Calculated properties

According to LDA, Al2V2NbTa in Imm2, #44 has a calculated band gap of 0.00 eV.

At the LAK level, Zn5S2Te3 in I-4m2, #119 shows a calculated band gap of 1.72 eV.

At the GGA-PBEsol level, Ga6PSb5 in Pmm2 (on the lattice of In6PSb5) shows a calculated band gap of 0.00 eV.

At the WC level, InAg2Zr in F-43m, #216 shows a calculated band gap of 0.00 eV.